Ga₃AlP₄ (P-43m, #215), Na substituting for Al (NaAl), atomically ordered alloy
functional: r²SCAN
remark: this charge state isn't settled
Bader charge on Na for defect charge state q = +4: 0.79 e
Bader charge on Na for defect charge state q = +1: 0.79 e
Bader charge on Na for defect charge state q = 0: 0.79 e
Bader charge on Na for defect charge state q = -2: 0.78 e

2H-molybdenum(IV) telluride, Na substituting for Mo (NaMo)
functional: r2SCAN+rVV10
remark: this charge state isn't settled
Bader charge on Na for defect charge state q = 0: 0.79 e
Bader charge on Na for defect charge state q = -1: 0.79 e
Bader charge on Na for defect charge state q = -3: 0.79 e